Simulation summary

formula	space group	system	method	remark	result	observed
Mg3La4Ge	P4/mmm	+1.5% biaxial strain parallel to (110)	r²SCAN	-	calculated VBM–CBM gap 0.00 eV	-
K2Cd2STeSe	Cm	-	MS-B86bl	-	volume 33.6 Å³ per atom	-
HfMn2Hg3	P4/mmm	-	HSE06	-	total magnetic moment per atom 0.00 Bohr magnetons per atom	-
BaSrZr2As4O16	C2/m	shear strain of +2.4% between the [010] and [001] directions	PET-OMat-S (machine-learned potential)	-	strain energy Es 0.896 meV atom⁻¹; shear component of the stress tensor 0.715 GPa	-
Nb3Co	P4/mmm	-	r²SCAN	-	ρ_calc 8.648 g/cm³; ⟨dNN⟩ 2.762 Å; unit cell dimension a 4.479 Å; lattice constant c 3.231 Å; ⟨dNN⟩ (Co site, 8-fold coordination) 2.762 Å	-
W2GaC	R3m	cell parameters taken from Nb2GaC	SOGGA11	-	calculated VBM–CBM gap 0.00 eV	-
NiAu4	I4/mmm	-	EAM (force field)	-	Voigt–Reuss–Hill shear modulus 32.28 GPa; Young's modulus E in the Hill approximation 90.70 GPa; νH 0.405; longitudinal sound speed in the polycrystalline material 3.373 km/s; isotropic aggregate VS 1.348 km/s; Debye characteristic temperature from elastic data 181.1 K	-
Cu4Cd2HfSnS8	Amm2	-1.6% axial strain in the [100] direction	GGA-PBEsol	-	calculated VBM–CBM gap 0.43 eV	-
corundum-type divanadium trioxide	-	-	HSE06	doubtful	calculated VBM–CBM gap 0.71 eV	V2O3 (monoclinic, C2/c): optical gap = 0.66 eV (low-temperature insulating phase)
K4F3Br	Pmmm	-	HSE06+BSE	-	exciton binding energy (lowest direct state) 1.159 eV; photon energy of the first optically allowed exciton resonance 4.671 eV; BSE refractive index at 589 nm 1.597	-
La3Sn4Ge2	C2/m	-	HSEsol	-	mean density of states in a window of roughly ±0.2 eV centred on EF 0.371 states/eV per atom	-
CoNi5	Cmmm	-	GGA-PBEsol	-	total magnetic moment per atom 0.80 Bohr magnetons per atom	-
Cu6Pd2BiSb	P-6m2	-	GGA-PBEsol	-	E_f 0.23 eV atom⁻¹	-
PtAu4	Immm	-	rVV10	doubtful: it includes the strain energy of another functional's geometry	E_f 0.06 eV atom⁻¹	-
Hg2TlAlCl4	Cm	-	GGA-PBEsol	-	min. optical phonon freq. at Γ (imag. as negative) 11.27 cm⁻¹; average ε∞ 5.599; long-wavelength refractive index n∞ averaged over polarisation directions 2.366	-
CoGe4	P3121	-	HSE06	-	calculated VBM–CBM gap 0.00 eV	-